DFT results

HSEsol run on Sr2Rh3Zn [R-3m], on the lattice of La2Rh3Zn finished: computed band gap E_g = 0.00 eV
HSE06+BSE run on NaLuRuH6 [#216], +2.25% shear strain between [110] and [001] (remark: doubtful) finished: binding energy E_b of the lowest-energy direct exciton = 0.532 eV, refractive index at 589 nm including excitonic effects = 2.470
DFT-r2SCAN run on La2AgIn3 [#156] finished: mean density of states in a window of roughly ±0.2 eV centred on E_F = 0.165 states/eV per atom
DFT-PBEsol run on Ca6Se3Te2S [C2/m] finished: enthalpy of formation = -1.92 eV atom⁻¹
DFT-HSE06 run on Zr2NS [#194] finished: computed band gap E_g = 0.00 eV
DFT-r2SCAN run on Ba2MgO2Cl2 [C2/m] finished: lowest Γ-point phonon frequency excluding acoustic modes (imaginary reported as negative) = -36.11 cm⁻¹, ⟨ε_∞⟩ = 3.235, long-wavelength refractive index n_∞ averaged over polarisation directions = 1.799
DFT-r2SCAN run on Zr2Si (dizirconium silicide) [#194] (remark: doubtful) finished: ω_p (basal plane) = 1.621 eV, product of resistivity and electron mean free path in the ab plane = 67.27 10⁻¹⁶ Ω m², ρλ along the c-axis = 25.84 10⁻¹⁶ Ω m²
DFT-r2SCAN run on Sc4In3N7 [#71] finished: unit-cell parameter a = 3.243 angstrom, cell parameter along the b axis = 4.574 angstrom, c lattice constant = 22.49 angstrom, theoretical density = 6.194 g/cm^3, mean nearest-neighbour distance = 2.246 angstrom
DFT-PBEsol run on FeAl (iron monoaluminide) [#74], +3% biaxial strain in the (001) plane (remark: without LO-TO splitting) finished: top zone-centre optical mode = 379 cm⁻¹
r2SCAN+rVV10 run on Ti2PdPtZn2In2 [#115] finished: mean atomic volume = 16.2 Å³ per atom
HISS run on SrV2PdO8 [#147] finished: computed min. direct gap = 4.276 eV
DFT-r2SCAN run on Ti2Cu3 [C2/m], on the lattice of Ti2Pd3 finished: lowest Γ-point phonon frequency excluding acoustic modes (imaginary reported as negative) = 96.75 cm⁻¹
r2SCAN+D3(BJ) run on Sb2OSeS [#1] finished: average electron effective mass = 0.22 mₑ
DFT-PBEsol run on In5NAs4 [Imm2] (remark: without LO-TO splitting) finished: top zone-centre optical mode = 487 cm⁻¹
DFT-HSE06 run on ScCuMnGe2 [#119], on the lattice of YCuMnGe2 (remark: doubtful; without LO-TO splitting) finished: top zone-centre optical mode = 273 cm⁻¹
r2SCAN+D3(BJ) run on KNaCdS2 [#119] finished: reciprocal of the direction-averaged inverse hole effective mass = 0.783 mₑ
DFT-PBEsol run on Zn3Ga2O6 [#160] finished: Θ_D (elastic) = 434.4 K
DFT-PBEsol run on BaPdSiGe2 [#107], +3% biaxial strain in the (100) plane finished: mean atomic volume = 21.1 Å³ per atom
PET-OMat-S+D3(BJ) (machine-learned potential) run on NaAlSi [#194] finished: lowest Γ-point phonon frequency excluding acoustic modes (imaginary reported as negative) = 74.69 cm⁻¹
BLYP+U run on ZnAl2HfN4 [#121] finished: computed min. direct gap = 3.586 eV
DFT-HSE06 run on La2Cu3Ge [#25] finished: enthalpy of formation = -0.43 eV atom⁻¹
DFT-r2SCAN run on MnRu2Sn [#123] finished: unit-cell parameter a = 4.363 angstrom, c lattice constant = 3.151 angstrom, theoretical density = 10.40 g/cm^3, mean nearest-neighbour distance = 2.691 angstrom, mean Ru–neighbor distance (14 nearest neighbors) = 2.870 angstrom
DFT-PBEsol run on TaNbC [Cm] finished: K_0 = 271 GPa
DFT-r2SCAN run on wurtz-kesterite copper zinc silicon sulfide, +2% uniaxial strain along [100] (remark: without LO-TO splitting) finished: top zone-centre optical mode = 504 cm⁻¹